monoclinic Ag3Al7 (C2/m) / HSEsol / calculated band gap: 0.0 eV
monoclinic GaInMo2O8 (C2) / PBEsol+DMFT / calculated band gap: 0.0 eV
trigonal CdCl6InTi (11-20) (P312), 9.9 Å thick film / HSEsol / calculated band gap: 2.6 eV
tetragonal N4V3W3 (110) (P4mm), 6.1 Å thick film / HSE06 / calculated band gap: 0.0 eV
monoclinic Be2Cd3Hg5S2Te8 (Pm) / PBEsol / calculated band gap: 0.0 eV
orthorhombic Al3HfNiPt2Zr2 (Amm2) / HSE06 / calculated band gap: 0.0 eV
tetragonal Na2O4RbSb (100) (I-42m), 14.9 Å thick film / HSE12s / calculated band gap: 4.4 eV
rhombohedral Se6TaZr2 (R-3), freestanding sheet, 2L / r²SCAN+rVV10+SOC / calculated band gap: 0.0 eV
Sn2GeSi (Ama2) / PBEsol / calculated band gap: 0.0 eV
tetragonal OPbSnSr2 (P4/mmm) / HSE06 / calculated band gap: 0.0 eV
tetragonal AgFPbSe (P4/nmm) / HSE06 / calculated band gap: 2.0 eV
orthorhombic Ca2Pb (dicalcium plumbide) (Pnma), (100) surface, 11.0 Å thick film / HSEsol / calculated band gap: 0.6 eV; vs experiment: bulk Ca2Pb (PbCl2 type, Pnma): band gap 0.46 eV